First-principles data

Task: estimate the HSE06 on r2SCAN geometries result for an O atom (bonded to 1 Ga and 3 Zn; 3.39 Å from the defect) at interstitial H (charge -1; as a hydroxyl; nearest metals Zn at 2.2 Å, Zn at 2.3 Å, Zn at 2.3 Å, Zn at 2.4 Å and Zn at 2.5 Å) in amorphous Ga-Zn oxide (Ga:Zn = 1:5) (remark: such values missed their lab check; a learned potential made the glass; it may ionize in a larger cell; metals trap two of the electrons, and in HSE06 such forms are almost never as stable as charge +1).
Answer: electric quadrupole coupling constant C_Q of the O-17 nucleus 1.49 MHz

Q: What does HSE06 on r2SCAN geometries give for an O atom (bonded to 3 Ga; 3.17 Å from the defect) at an O vacancy (charge +2; the missing O was bonded to 1 In and 2 Ga; nearest metals In at 2.3 Å, Ga at 2.5 Å, Ga at 2.9 Å, Ga at 3.1 Å and Ga at 3.3 Å) in amorphous indium-gallium oxide (1:5 In:Ga) (remark: such values missed their lab check; a learned potential made the glass; includes a lasting rearrangement of the glass)?
A: The electric quadrupole coupling constant C_Q of the O-17 nucleus is 5.08 MHz.